Calculated properties

Calculations on an H atom (of a hydroxyl; nearest O at 0.979 and 1.90 Å; its O has Zn at 1.96 Å (which has 4 O), Zn at 2.04 Å (4 O), Zn at 2.12 Å (4 O)) at interstitial H (charge +1; as a hydroxyl; nearest metals Zn at 2.4 Å, Zn at 2.4 Å, Zn at 2.6 Å, Ga at 2.7 Å and Zn at 2.7 Å) in amorphous gallium zinc oxide with an atomic Ga:Zn ratio of 1:1 with HSE06 on r2SCAN geometries (remark: such values missed their lab check, which had only other elements; a learned potential made the glass; includes a lasting rearrangement of the glass) yield a quadrupolar coupling C_Q(²H) of 0.252 MHz and a quadrupole asymmetry parameter η of 0.06. With LAK on r2SCAN geometries, we obtain for an H atom (neighbours Zn at 1.62 Å (which has 3 O), In at 1.93 Å (4 O), In at 2.22 Å (3 O); nearest O at 2.50 and 2.55 Å) at an O vacancy holding one H (charge -1; as H on metal; the missing O was bonded to 3 In; nearest metals In at 1.7 Å, In at 1.7 Å, In at 2.2 Å, Zn at 3.1 Å and Zn at 3.3 Å) in a-InGaZnO4 at a low density of 4.75 g/cm³ (remark: such values missed their lab check, which had only other elements; a learned potential made the glass; it may ionize in a larger cell; metals trap two of the electrons, and in HSE06 such forms are almost never as stable as charge +1; the sign means little, as η is near 1) a quadrupolar coupling C_Q(²H) of -0.053 MHz and a quadrupole asymmetry parameter η of 0.91.